First-principles data

hybrid DFT (HSE06) run on O-site F in amorphous In-Ga mixed oxide ([In]:[Ga] = 2:1), on a threefold-coordinated O site with Ga (1.86, 1.94 Å) and In (2.26 Å) neighbors in the pristine host (remark: a learned potential made the glass; not checked against measurements; one site in one model) finished: energy change on filling the oxygen vacancy from ½F₂ (charge 0 before and +1 after, Fermi level at the conduction band edge, negative if favourable) = -5.19 eV, energy change on filling the oxygen vacancy from ½F₂ (charge +2 before and +1 after, Fermi level at the conduction band edge, negative if favourable) = -3.57 eV
DFT (r2SCAN) run on a-InGaZnO (In:Ga:Zn = 5:1:6) with one O atom replaced by F, at an O site with original Zn–O bond lengths of 1.91, 1.93, 1.94 and 1.98 Å (remark: a learned potential made the glass; not checked against measurements; one site in one model) finished: energy change on filling the oxygen vacancy from ½F₂ (charge 0 before and +1 after, Fermi level at the conduction band edge, negative if favourable) = -4.76 eV, energy change on filling the oxygen vacancy from ½F₂ (charge +2 before and +1 after, Fermi level at the conduction band edge, negative if favourable) = -4.46 eV